Calculated properties

Calculations on the reaction Si-H + H2S → Si-SH + H2 of one molecule with one Si-H bond in hydrogenated amorphous Si network (H12Si108) in which 10% of the atoms are H (at one 1.5 Å bond picked as typical, with the attacked Si bonded to 1 H and 3 Si, and the leaving H to 1 Si) with r²SCAN on r²SCAN+rVV10 geometries (remark: barely checked against measurements; a learned potential made the glass; other bonds change too; probably about 0.2 eV too low, to judge by coupled cluster on molecules; includes the molecule's move from another atom, where it may react more easily) yield a transition-state energy above the molecule's lowest state beside the bond of 2.21 eV.

Calculations on an In atom (bonded to 6 O; 2.84 Å from the defect) at an O vacancy holding two H (charge +2; as one H on metal and a hydroxyl; the missing O was bonded to 3 In; nearest metals In at 1.9 Å, In at 2.2 Å, In at 2.7 Å, In at 3.1 Å and In at 3.3 Å) in amorphous In-Zn oxide (In:Zn = 5:1) with HSE06 on r²SCAN geometries (remark: such values missed their lab check, which had only other elements; a learned potential made the glass) yield a ¹¹⁵In quadrupolar coupling constant C_Q of 214 MHz.

With ωB97M-V//ωB97X-D3(BJ), we obtain for gaseous ZrO2 (name: zirconium dioxide) an adiabatic electron affinity EA_ad of 1.54 eV.

With RPBE, we obtain for Au_4 cluster on the clean NiAl(110) surface (unreacted with the surface) (remark: the same calculation in r2SCAN+rVV10 missed its lab check; a larger cell may hold a lower, longer shape) a flat-lying to heaped or upright conversion energy of 0.21 eV.

With HSE06 hybrid DFT, we obtain for V_Si-F_O in zircon-type ZrSiO4 (in its lowest form at each charge) (remark: the supercell may bias an open shell's anisotropy; not checked against measurements) a P_min (q = 0), lowest principal value of the elastic dipole tensor P_ij (P > 0 for expansion) of 0.5 eV, an intermediate principal elastic dipole component, charge 0 (sign convention: positive = expansive) of 4.5 eV and a largest principal value of the elastic dipole tensor in charge state 0 (positive for lattice expansion) of 9.2 eV.

Calculations on the gas-phase abstraction Nb((CH3)3CN)(N(CH3)2)3 + OH → Nb(CH3C(CH2)(CH3)N)(N(CH3)2)3 + H2O with PBE0-D3(BJ)//ωB97X-D3(BJ) (remark: the same calculation in ωB97M-V missed its lab check on transition metals' reaction enthalpies) yield a ΔH of reaction at 298 K of -60.7 kJ/mol.

Calculations on a near-interface Ga vacancy, SiO2 on the polar faces of Al0.25Ga0.75N (5.8 Å into the Al0.25Ga0.75N from interface 1, the metal face, (0001), of Al0.25Ga0.75N against SiO2, at a site bonded to 4 N) with HISS (remark: one site in one model; the defect moves or rebonds away from this site; not converged with the cell's size; an unsure charge correction; the same calculation in HSE06 missed its lab check) yield a spacing of the (q/q−1) and (q+1/q) charge transition levels, U_eff = ε(q/q−1) − ε(q+1/q), at q = +3 of 0.28 eV.

With rev-vdW-DF2, we obtain for AlH2(Me-amd) adsorbed on Al-terminated Ni2Al3(10-11) (Me-amd: N,N'-dimethylacetamidinate) (remark: this method missed its lab check on binding energies) a Gibbs free energy change on adsorption (harmonic) at 200 °C and 10 Pa of -1.25 eV, a Gibbs free energy change on adsorption (harmonic) at 300 °C and 10 Pa of -0.90 eV and a Gibbs free energy change on adsorption (harmonic) at 400 °C and 10 Pa of -0.55 eV.

Calculations on F diffusion in fcc Ir (bulk) with DFT (PBEsol) (remark: the same calculation in r2SCAN missed its lab check) yield an E_m of the substitutional F–Ir vacancy pair of 2.63 eV and an activation energy for interstitial F migration of 1.30 eV.

Calculations on Mn substituting for Ni at the coincidence interface of Si-terminated NiSi2(111) with Ti-terminated TiN(111) (one solute atom per 0.88 nm², matched at 7:12 surface cells, rotated by 10.9°, TiN strained by -2.8% and -2.8%) with r2SCAN meta-GGA (remark: this method missed its lab check; an idealized interface, with no sites tried inside the TiN; the conductor would break within itself first) yield a Rice-Wang embrittlement energy per solute atom, signed negative for embrittlers and positive for cohesion enhancers, solute ending up on the TiN fracture surface of 2.40 eV and a solute effect on work of separation, ΔW_sep per unit area, solute on the TiN cleavage surface of 0.44 J/m2.

Calculations on the reaction C(CH3)3* → H* + CH2C(CH3)2(g) (β-hydride elimination; the group's β H atom goes to a surface As atom that is bonded to its site) at two bonded surface atoms (Ga-C(CH3)3 and bare As) on otherwise clean GaAs(111)A-2×2 (1.66 nm² cell) with HSE06-D3(BJ)//r²SCAN+rVV10 (remark: not checked against measurements) yield an activation energy of 1.83 eV and an energy barrier of the reverse surface reaction, from adsorbed products of 0.49 eV.

With RPBE//r²SCAN+rVV10, we obtain for the reaction Cu* + 2 Cl* + 2 PEt3(g) → Cu vacancy + CuCl2(PEt3)2(g) at a top Cu atom (originally bonded to 4 Cl) on (001) CuCl2 surface (1.67 nm² cell) (remark: not checked against measurements; a lower magnetic state may exist; its electronic state is in doubt) an overall reaction energy per removed atom of -0.55 eV.

Calculations on H interstitial adjacent to the In-terminated InP(001)/Al2O3 interface (4.4 Å into the amorphous Al2O3 from interface 1, the upper cation-terminated (001) face of InP against Al2O3, bonded to 1 O at charge +1, bonded to 2 Al at charge -1) with TASK (remark: one site in one model; a metastable level in HSE06; the same calculation in HSE06 missed its lab check) yield a (0/-1) charge transition level above the VBM of InP of 0.34 eV.

With PBEsol ΔSCF on r²SCAN+rVV10 geometries, we obtain for a C atom (in C5H5Co; bonded to H, 2 C and Co; one of 5 alike) of the adsorbed product of the step Co(C5H5)(CO)* → Co(C5H5)* + CO* (earlier: CoCp(CO)2 dissociates at its bond to CO) on bare Cu(111) (coverage 1.14 per nm²) (remark: its lab check passed, but had no case like this; may be in another magnetic state; the product may have lower forms) an E_B(C 1s) (E_F = 0, calibrated to one experimental line) of 284.01 eV.

Calculations on the aqueous oxidation of the Si-Ge bond of Si(GeH3)(OH)F-GeH3 (a cluster model of SiGe) by HO2⁻ (3 further explicit waters, etchant at 1 mol/L, multistep oxidation) with ωB97M-V/SMD//B3LYP-D4 (remark: this method missed its lab check; the change with temperature is unreliable; ωB97M-V's barriers for Ge and SiGe are far above those from measured etch rates) yield a Δ‡G at 80 °C (greatest increase from the reactants or any preceding local minimum) of 45.6 kJ/mol and a log10(k_Eyring/s⁻¹) per bond at 80 °C with 1 mol/L etchant of 6.1.

With DFT (PBEsol), we obtain for As diffusion along the Σ11 (113)[1-10] symmetric tilt grain boundary in fcc Rh (remark: the same calculation in r2SCAN missed its lab check) an As–V pair migration energy along [1-10] (Rh sites) of 1.26 eV, an As–V pair migration energy along [33-2] (Rh sites) of 1.68 eV, a migration energy of the As interstitial or interstitialcy along [1-10] of 2.16 eV and a migration energy of the As interstitial or interstitialcy along [33-2] of 2.21 eV.

Calculations on Si_La-N_O in hexagonal lanthanum sesquioxide (charge +2, at a 4-fold site of O, C1 symmetry, local vibrational mode: the 3rd highest of 5) with r2SCAN meta-GGA yield a squared amplitude of the normalised mass-weighted eigenvector on one O atom at a distance of 1.68 Å from the defect Si of 0.52, a squared amplitude of the normalised mass-weighted eigenvector on one O atom at a distance of 1.65 Å from the defect Si of 0.13, a squared amplitude of the normalised mass-weighted eigenvector on one O atom at a distance of 1.66 Å from the defect Si of 0.12, a KE(defect N)/KE(mode) of 0.10, a KE(defect Si)/KE(mode) of 0.10 and a squared amplitude of the normalised mass-weighted eigenvector on one O atom at a distance of 1.53 Å from the defect N of 0.02.

With HISS, we obtain for a Si_Hf center in polar orthorhombic hafnium(IV) oxide (Pca21, orthorhombic) (net spin 1 μB at charge +1 and 0 μB at charge 0) (remark: such values missed their lab check) a photoluminescence linewidth at 0 K for recombination of a conduction-band electron with the defect in charge state +1 of 0.56 eV.

Calculations on the intermediate formed during Sn–O scission of the SnO2 model cluster Sn(OH)F2-OSn(OH)3 by aqueous HF (3 further explicit waters, etchant at 1 mol/L, a path on which the metal first binds the new group; at this point: with the bond whole and a new group other than water on the metal) with B3LYP-D4/C-PCM yield a Sn(central)–O(leaving) bond length of 2.108 Å.

Calculations on thermal ALD of Mo on Mo(110) from MoCp2Cl2, then O2 (doses: 10 Pa for 2 s then 100 Pa for 10 s, with 5 s purges) with a mean-field microkinetic model on r²SCAN+rVV10//rev-vdW-DF2 (worse than guessing on published processes) (remark: this model missed its lab check; the precursor already loosens a ligand as it lands; the model has no sink for the precursor's carbon, so any that stays limits growth; saturation is unsure, as dense layers rebuild the surface; no growth of Mo, with solid MoO2 favoured; that may be false, as this functional puts deposition too far uphill) yield a net Mo growth per cycle at 400 °C of 0.00 atoms/nm².

Calculations on scandium diffusion by exchange with a vacancy in niobium disilicide (NbSi2) (P6222, hexagonal) (on Nb's site, paired with a vacancy of Nb, rich limits set by the pure elements or spontaneous vacancies, ignoring other compounds) with optB86b-vdW on r²SCAN geometries (remark: the same calculation in r2SCAN missed its lab check; an upper bound; diffusion in real samples may be far faster) yield a Q with thermal equilibrium vacancies (Nb-rich limit) of 8.38 eV and a Q with thermal equilibrium vacancies (Si-rich limit) of 6.78 eV.

With r²SCAN+rVV10, we obtain for (Sr, Si) co-doped layered hexagonal AlN with 8.33% Sr and 8.33% Si on the cation sites, layers held flat (stress-free, one quasi-random Al40Sr4Si4N48 cell) an average effective coordination number of Al of 4.3, a mean bond length around Al of 1.950 Å, an average effective coordination number of Sr of 4.9, a mean bond length around Sr of 2.304 Å, an average effective coordination number of Si of 4.8 and a mean bond length around Si of 1.871 Å.

With LC-ωPBE-D3(BJ)/SMD//B3LYP-D4, we obtain for the aqueous-phase reaction between SiF2(CH3)(OSiH3) and HF forming SiF3(CH3) and SiH3(OH) (undissociated molecules at 1 mol/L in pure water, no explicit solvent) (remark: checked against only a few measurements; the continuum hydrates HF too weakly) a ΔG of reaction (25 °C) of -18.9 kJ/mol.

With r²SCAN+rVV10, we obtain for the etch step (*Si)(*SiH)2Si(OCH3) + HF(g) → (*Si)(*SiH)SiF(OCH3) + *SiH2 (HF breaking the Si-Si chain bond) on H/Si(110) at a coverage of one H on every top-layer Si atom (1.25 nm² cell) (remark: its k-points omit Γ, so the gap may be too wide) a calculated band gap of the thin slab before the reaction step, including surface states of 2.08 eV, a calculated gap between the highest occupied and lowest unoccupied levels of the thin slab at the TS, including surface states of 2.05 eV and a calculated E_g of the thin slab with adsorbed products, surface states included of 2.05 eV.